Q: What does r²SCAN give for Mn13Fe2 in P-421m?
A: The cell volume per atom is 13.7 Å³/atom.

Q: What does HSE06+D3 give for Cu2SBr in I-42d?
A: The cell volume per atom is 19.6 Å³/atom.

Q: What does r²SCAN give for Sr2As in I4/mmm?
A: The cell volume per atom is 32.9 Å³/atom.

Task: estimate the r²SCAN result for LaNi8P2 in C2/m.
Answer: cell volume per atom 12.5 Å³/atom

Q: What does r²SCAN give for Zr3SnO8 in Cmm2 (non-spin-polarized)?
A: The cell volume per atom is 11.4 Å³/atom.

Task: estimate the r²SCAN result for W2AlB2 in P4/mbm.
Answer: cell volume per atom 10.8 Å³/atom

Q: What does r²SCAN give for Zr2Ga3C4 in P63/mmc?
A: The cell volume per atom is 12.4 Å³/atom.

Task: estimate the r²SCAN result for CaPb3Se4 in Cmmm.
Answer: cell volume per atom 28.8 Å³/atom

Q: What does r2SCAN+D4 give for BiOS in I4/mmm?
A: The cell volume per atom is 18.7 Å³/atom.

Task: estimate the r²SCAN result for ScFeGa3 in Pm-3m.
Answer: cell volume per atom 15.6 Å³/atom

Task: estimate the r2SCAN+U result for Fe9Ga7O24 in P1.
Answer: cell volume per atom 10.5 Å³/atom

Task: estimate the HSE result for KLaMo2O8 in C2/c.
Answer: cell volume per atom 15.1 Å³/atom